We ran r2SCAN on Al4AsSb3 (space group I-42m) and found that its transverse sound velocity vt of the polycrystalline aggregate is 2.923 km/s and its θD from elastic constants is 319.4 K.
We ran LDA on tetragonal ordered In0.8Ga0.2P (space group I-4, tetragonal) and found that its transverse sound velocity vt of the polycrystalline aggregate is 2.806 km/s and its θD from elastic constants is 324.0 K.